Calculated properties

optB88-vdW//rev-vdW-DF2 gives the reaction Ru(CH2CHCH2)2(cod)* → Ru(CH2CHCH2)(CH2CHCH)(cod)* + H* on Ru(0001) precovered with 10.1 H per nm² (1.59 nm² cell, cod: 1,5-cyclooctadiene) (remark: the same calculation in rev-vdW-DF2 missed its lab check on clean surfaces' barriers; the search may have missed a lower arrangement of the layer; the barrier may be too low, as DFT didn't follow the whole path) a forward barrier Ea,fwd, referenced to the adsorbed reactant of 0.49 eV and a transition-state energy relative to that on the clean surface, both referenced to the gas phase of 0.36 eV.
rev-vdW-DF2 predicts that gaseous Fe(C8H9O2)2 (C8H9O2 has SMILES CCOC([O-])=C1C=CC=C1) (from the crystal with space group P21/c, 4 formula units per primitive cell) has a molecular dipole moment of 2.22 D and a mean r(Fe–C) of 2.037 Å.